{"formula": "C₁₄H₁₂CoN₂O₁₀", "sg": "P-1, No. 2", "case": "external pressure of 8 GPa", "xc": "r2SCAN+rVV10", "maximum local spin moment [Bohr magnetons]": 0.004}
{"formula": "HfZrVS₆", "sg": "P312, No. 149", "xc": "sX-LDA", "maximum local spin moment [Bohr magnetons]": 1.977}
{"formula": "Na₃NiO₂", "sg": "P4₂/mnm, No. 136", "case": "(001)-layered antiferromagnetic order", "xc": "WC", "maximum local spin moment [Bohr magnetons]": 0.749}
{"formula": "cubic potassium manganese chloride", "case": "(111)-plane biaxial strain: -2%", "experimental value": "unstrained KMnCl3 (α, Pnma): ordered moment 4.6 μB (for Mn)", "xc": "PBEsol+U", "maximum local spin moment [Bohr magnetons]": 4.539, "strain energy E_s [meV/atom]": 3.617, "mean biaxial stress (tension positive) [GPa]": -1.176}
{"formula": "LiLa₂FeO₆", "sg": "R-3, No. 148", "case": "uniaxial strain ∥ [0001]: -0.75%", "xc": "mBJ", "remark": "not the ground state", "maximum local spin moment [Bohr magnetons]": 2.402}
{"formula": "BaSrCo₄O₈", "sg": "P-3, No. 147", "case": "uniaxial strain ∥ [0001]: -3%", "xc": "BLYP", "maximum local spin moment [Bohr magnetons]": 2.143}
{"formula": "Cs2CoF6", "sg": "Fm-3m", "xc": "DFT-LDA", "maximum local spin moment [Bohr magnetons]": 3.089}
{"formula": "CuZnP₂O₇", "sg": "C2/m, No. 12", "xc": "r2SCAN meta-GGA", "remark": "not the ground state", "maximum local spin moment [Bohr magnetons]": 0.734, "energy relative to the ordered C2 structure [meV/atom]": 1.216}
{"formula": "TiAlO₃", "sg": "Pnma, No. 62", "xc": "SCAN", "maximum local spin moment [Bohr magnetons]": 0.922}
{"formula": "MnSbS₂Br", "sg": "C2/m, No. 12", "case": "(001)-plane biaxial strain: -3%", "xc": "WC", "maximum local spin moment [Bohr magnetons]": 4.292}
{"formula": "Sr₂CoPd₃Al₄", "sg": "P-4m2, No. 115", "xc": "DFT (PBEsol)", "remark": "doubtful", "maximum local spin moment [Bohr magnetons]": 0.000}
{"formula": "Mg2MnN3", "sg": "P-1", "case": "-3% uniaxial strain along [001], other dimensions held", "xc": "DFT (PBEsol)", "maximum local spin moment [Bohr magnetons]": 0.898, "strain energy E_s [meV/atom]": 8.273, "σ_uniaxial (tensile > 0) [GPa]": -7.458}
{"formula": "TlAgMnSnCl₆", "sg": "R3, No. 146", "case": "keeping the TlAgMnSnBr₆ lattice", "xc": "r2SCAN meta-GGA", "maximum local spin moment [Bohr magnetons]": 4.540, "median energy of optical excitations [eV]": 6.795}
{"formula": "Al₂CrTeO₈", "sg": "Cmmm, No. 65", "xc": "HSE06 hybrid DFT", "maximum local spin moment [Bohr magnetons]": 2.122}
{"formula": "Ni₂SSe", "sg": "P-4m2, No. 115", "case": "keeping the Pt₂SSe lattice", "xc": "HSE06 hybrid DFT", "remark": "doubtful", "maximum local spin moment [Bohr magnetons]": 0.006}
{"formula": "MnSn₃O₈", "sg": "R-3m, No. 166", "case": "keeping the MnPt₃O₈ lattice", "xc": "HSE06 hybrid DFT", "maximum local spin moment [Bohr magnetons]": 3.088, "median energy of optical excitations [eV]": 8.437}